- amorphous Ga-Zn mixed oxide with a molar Ga-to-Zn ratio of 1:5, Zn atom (bonded to 4 O at 1.92 to 2.06 Å), pristine structure from quench run 7: r2SCAN with semicore states (remark: such values missed their lab check; a learned potential made the glass) quadrupole coupling C_Q of ⁶⁷Zn -12.9 MHz
- a-In–Ga–Zn–O with cation ratio In:Ga:Zn = 1:3:6, Zn atom (bonded to 4 O; 2.94 Å from the defect) at an O vacancy with one H 2.9 Å away (charge -1; as H on metal; the missing O was bonded to 1 Ga and 3 Zn; the metals nearest to the vacant site are Zn at 1.7 Å, Ga at 1.7 Å, Zn at 1.7 Å, Zn at 2.6 Å and Zn at 2.9 Å): LAK on r2SCAN geometries (remark: such values missed their lab check; a learned potential made the glass; metals trap two of the electrons, and in HSE06 such forms are almost never as stable as charge +1) quadrupole coupling C_Q of ⁶⁷Zn 26.2 MHz
- amorphous In-Zn mixed oxide with a molar In-to-Zn ratio of 1:2, Zn atom (bonded to 4 O; 3.83 Å from the defect) at an O vacancy with two H 4.3 Å away (charge 0; as two H on metals; the missing O was bonded to 4 In; the metals nearest to the vacant site are In at 2.2 Å, In at 2.7 Å, In at 2.7 Å, In at 2.9 Å and Zn at 3.0 Å): r²SCAN (remark: such values missed their lab check; a learned potential made the glass; includes a lasting rearrangement of the glass; the sign means little, as η is near 1) quadrupole coupling C_Q of ⁶⁷Zn 14.0 MHz, field-gradient asymmetry η 0.97
- a-In–Ga–Zn–O with cation ratio In:Ga:Zn = 1:1:4, Zn atom (bonded to 4 O; 3.92 Å from the defect) at interstitial H (charge -1; as H on metal; nearest metals Zn at 1.6 Å, Zn at 1.7 Å, In at 2.9 Å, In at 2.9 Å and Zn at 3.0 Å): HSE06 on r2SCAN geometries (remark: such values missed their lab check; a learned potential made the glass; usually not the lowest form at this charge) quadrupole coupling C_Q of ⁶⁷Zn -19.8 MHz
- a-In–Ga–Zn–O with cation ratio In:Ga:Zn = 2:1:3, Zn atom (bonded to 4 O; 3.73 Å from the defect) (the lower in coupling of 2 such) at interstitial H (charge -1; as H on metal; nearest metals Ga at 1.6 Å, In at 1.9 Å, Zn at 2.7 Å, Zn at 3.0 Å and Ga at 3.2 Å): r²SCAN (remark: such values missed their lab check; a learned potential made the glass; usually not the lowest form at this charge; the sign means little, as η is near 1) quadrupole coupling C_Q of ⁶⁷Zn -25.7 MHz, field-gradient asymmetry η 0.97
- amorphous Ga-Zn mixed oxide with a molar Ga-to-Zn ratio of 1:2, Zn atom (bonded to 4 O; 2.34 Å from the defect) at interstitial H (charge +1; as a hydroxyl; nearest metals Zn at 2.3 Å, Zn at 2.4 Å, Ga at 2.6 Å, Zn at 2.7 Å and Zn at 3.1 Å): LAK on r2SCAN geometries (remark: such values missed their lab check; a learned potential made the glass; includes a lasting rearrangement of the glass) quadrupole coupling C_Q of ⁶⁷Zn 21.4 MHz
- amorphous Ga-Zn oxide (Ga:Zn = 2:1), Zn atom (bonded to 4 O at 1.94 to 2.10 Å), defect-free, quenched sample 6: LAK on r2SCAN geometries (remark: such values missed their lab check; a learned potential made the glass) quadrupole coupling C_Q of ⁶⁷Zn 21.2 MHz
- amorphous In-Zn oxide (In:Zn = 1:5), Zn atom (neighbours O at 1.98, 1.98 and 2.00 Å; H at 1.69 Å; nearest metal Zn at 2.92 Å; 1.69 Å from the defect) at an O vacancy holding two H (charge +2; as one H on metal and a hydroxyl; the missing O was bonded to 2 In and 2 Zn; nearest metals Zn at 1.9 Å, Zn at 1.9 Å, In at 2.6 Å, In at 2.9 Å and Zn at 3.3 Å): r²SCAN (remark: such values missed their lab check; a learned potential made the glass) quadrupole coupling C_Q of ⁶⁷Zn 6.3 MHz, field-gradient asymmetry η 0.28
- amorphous In-Zn oxide (In:Zn = 1:3), Zn atom (bonded to 4 O at 1.92 to 2.00 Å), defect-free, quenched sample 6: r2SCAN with semicore states (remark: such values missed their lab check; a learned potential made the glass) quadrupole coupling C_Q of ⁶⁷Zn -16.6 MHz
- a-In–Ga–Zn–O with cation ratio In:Ga:Zn = 5:1:6, Zn atom (bonded to 5 O at 2.03 to 2.08 Å) (the lower in coupling of 2 such), pristine structure from quench run 5: r2SCAN with semicore states (remark: such values missed their lab check; a learned potential made the glass) quadrupole coupling C_Q of ⁶⁷Zn -10.4 MHz
- amorphous In-Zn mixed oxide with a molar In-to-Zn ratio of 2:1, Zn atom (bonded to 4 O at 1.92 to 2.10 Å), pristine structure from quench run 5: r2SCAN with semicore states (remark: such values missed their lab check; a learned potential made the glass) quadrupole coupling C_Q of ⁶⁷Zn 22.9 MHz
- amorphous Ga-Zn mixed oxide with a molar Ga-to-Zn ratio of 1:1, Zn atom (bonded to 4 O; to 3 O without the defect; 3.94 Å from the defect) at an O vacancy with one H 3.9 Å away (charge -1; as H on metal; the missing O was bonded to 3 Ga; the metals nearest to the vacant site are Ga at 1.3 Å, Ga at 1.5 Å, Zn at 1.8 Å, Zn at 3.2 Å and Zn at 3.3 Å): LAK on r2SCAN geometries (remark: such values missed their lab check; a learned potential made the glass; metals trap two of the electrons) quadrupole coupling C_Q of ⁶⁷Zn 32.2 MHz